Hg4SrBiAs (R-3m), 2 + 2 superlattice / r²SCAN / volumetric mass density 9.949 g/cm³ / average distance from each atom to its closest neighbor 3.024 Å / lattice constant a 5.158 Å / c-axis length 51.02 Å / average nearest-neighbor distance around As (CN = 11) 3.229 Å / average nearest-neighbor distance around Bi (CN = 11) 3.399 Å